When ZrCoGe (P4/nmm) is calculated with r2SCAN, the CIE 1976 lightness is 73, the CIELAB a* is 4, the b* coordinate in CIELAB colour space is 3 and the chroma C* is 5.

We ran r2SCAN on BaNi2Ir (R3m) and found that its CIE 1976 lightness is 80, its CIELAB a* is 1, its b* coordinate in CIELAB colour space is 4 and its chroma C* is 4.

When SrLaY2S4 (P2/m) is calculated with r2SCAN, the ρλ along the worst axis is 18.3 ×10⁻¹⁶ Ω m².

We ran r²SCAN+rVV10 on In2HfF6 (P-3m1) and found that its ΔE(VB1–VB2) is 0.73 eV.